Simulation summary

We ran mBEEF on BiZnAsO (R-3m) (remark: doubtful: it includes the strain energy of another functional's geometry) and found that its E_f is -0.53 eV/atom.
We ran hybrid DFT (HSE06) on Rh2In3 (P-3m1) (-1.6% uniaxial strain along [0001]) (remark: without LO-TO splitting) and found that its highest Γ-point phonon frequency is 208 cm^-1.
We ran MACE-MPA-0+D3(BJ) (machine-learned potential) on SrCa3Cd2O6 (C2) and found that its E_f is -2.53 eV/atom.
When ZrNb2Al2 (P4/mbm) is calculated with r2SCAN+SOC, the E_f is -0.37 eV/atom.